{"formula": "SrWO₄ (strontium tungsten oxide)", "sg": "Cmc2₁, #36", "xc": "PET-MAD-S 1.6 (machine-learned potential)", "total-energy difference E − E_I41/a [meV per atom]": 102.8}
{"formula": "Al2NP", "sg": "R3m", "case": "-2.4% biaxial strain in the (0001) plane", "xc": "r2SCAN+D3(BJ)", "calculated bandgap [eV]": 0.0}
{"formula": "Hf₂PbGeO₈", "sg": "Cmm2, #35", "xc": "HSE06", "calculated bandgap [eV]": 2.9}
{"formula": "Ba2AuSb", "sg": "R-3m", "xc": "PBEsol", "enthalpy of formation [eV atom⁻¹]": -0.9}
{"formula": "Ga₃Al₃P₂Sb₄", "sg": "P3m1, #156", "case": "uniaxial strain ε = +1.5% along [112̄0]", "xc": "PBEsol", "energy difference ΔE with respect to the unstrained lattice [meV per atom]": 1.358, "uniaxial stress σ (positive in tension) [GPa]": 1.212}
{"formula": "YSeI", "sg": "Pmmn, #59", "case": "biaxially strained by -1% in the (001) plane", "xc": "HLE16", "calculated minimum direct band gap [eV]": 2.898}
{"formula": "ordered Sc₀.₂₅In₀.₂₅Al₀.₅N", "sg": "P4̄m2, #115", "case": "(100) biaxial strain, ε∥ = +2.4%, ε⊥ = 0", "xc": "r²SCAN", "energy difference ΔE with respect to the unstrained lattice [meV per atom]": 17.64, "⟨σ∥⟩ (tension positive) [GPa]": 9.145}
{"formula": "Sr₂Au₂ZnSi₅", "sg": "Amm2, #38", "xc": "PBEsol", "DOS near EF (about ±0.4 eV) [states/eV per atom]": 0.332, "Hill shear modulus [GPa]": 35.99, "Young's modulus E in the Hill approximation [GPa]": 94.38, "highest zone-center phonon frequency of the computed cell [cm⁻¹]": 350.0, "Hill-averaged Poisson ratio": 0.311, "longitudinal wave velocity of the polycrystalline aggregate [km/s]": 4.433}
{"formula": "Y₂Ni₂Ga", "sg": "Immm, #71", "case": "biaxially strained by -1.5% in the (001) plane", "xc": "LDA", "V/N [Å³ per atom]": 17}
{"formula": "Cs₃K₂AgSb₂", "sg": "R3̄m, #166", "case": "biaxially strained by -3% in the (0001) plane", "xc": "r2SCAN+SOC", "calculated bandgap [eV]": 1.5}
{"formula": "ordered Mg₀.₅Zn₀.₅Te", "sg": "I4̄2d, #122", "case": "biaxially strained by -0.5% in the (110) plane", "xc": "HSE06", "lowest zone-center optical phonon frequency (negative if imaginary) [cm⁻¹]": 56.80}
{"formula": "TiPdTe₄", "sg": "P3̄m1, #164", "xc": "PET-OMat-S (machine-learned potential)", "Hill shear modulus [GPa]": 11.88, "Young's modulus E in the Hill approximation [GPa]": 31.79, "elastic tensor component C11 [GPa]": 64.19, "elastic tensor component C12 [GPa]": 29.01, "elastic tensor component C13 [GPa]": 24.99, "elastic tensor component C33 [GPa]": 31.35}
{"formula": "TaPbP", "sg": "P4/nmm, #129", "xc": "rev-vdW-DF2", "V/N [Å³ per atom]": 20}
{"formula": "pyrochlore lutetium dititanate", "sg": "Fd3̄m, #227", "case": "(001) biaxial strain, ε∥ = +1%, ε⊥ = 0", "xc": "PET-OMat-S (machine-learned potential)", "energy difference ΔE with respect to the unstrained lattice [meV per atom]": 3.255, "⟨σ∥⟩ (tension positive) [GPa]": 4.444}
{"formula": "GaInSSe", "sg": "R3m", "xc": "PBEsol", "enthalpy of formation [eV atom⁻¹]": -0.4}
{"formula": "Pb3HgSTe3", "sg": "Amm2", "xc": "PET-OMAD-S (machine-learned potential)", "Hill shear modulus [GPa]": 14.58, "Young's modulus E in the Hill approximation [GPa]": 37.60, "Hill-averaged Poisson ratio": 0.289, "longitudinal wave velocity of the polycrystalline aggregate [km/s]": 2.466, "transverse acoustic velocity vT in polycrystalline form [km/s]": 1.343, "elastic Debye temperature θD [K]": 140.8}
{"formula": "KCaYF6", "sg": "P-6", "xc": "HISS", "remark": "without LO-TO splitting", "maximum zone-center phonon frequency (no LO-TO splitting) [cm⁻¹]": 429}
{"formula": "PbSi₆C", "sg": "P3m1, #156", "xc": "PBEsol", "lowest zone-center optical phonon frequency (negative if imaginary) [cm⁻¹]": 33.73}
{"formula": "TaV₂Ir₃Rh₃Zn₃", "sg": "Imm2, #44", "xc": "AM05", "remark": "doubtful: it includes the strain energy of another functional's geometry", "ΔE_mix vs. I4̄m2 TaIrRhZn and I4̄m2 VIrRhZn [meV per atom]": 2.541}
{"formula": "Ta2SiB", "sg": "P63/mmc", "xc": "PET-OMat-S (machine-learned potential)", "lowest zone-center optical phonon frequency (negative if imaginary) [cm⁻¹]": 78.68}
{"formula": "GeClF", "sg": "Pnma, #62", "xc": "PBE0-1/3", "calculated bandgap [eV]": 5.2}
{"formula": "K₂BeO₂", "sg": "I4/mmm, #139", "xc": "HSE06", "calculated minimum direct band gap [eV]": 4.233}
{"formula": "NbVFe", "sg": "Imma", "case": "+1.2% biaxial strain in the (010) plane", "xc": "PBEsol", "remark": "without LO-TO splitting", "maximum zone-center phonon frequency (no LO-TO splitting) [cm⁻¹]": 374}
{"formula": "InAl₂P₂N", "sg": "Imm2, #44", "xc": "PBEsol+D3(BJ)", "remark": "doubtful", "directional harmonic mean hole mass ⟨1/mh*⟩⁻¹ [m_0]": 0.272}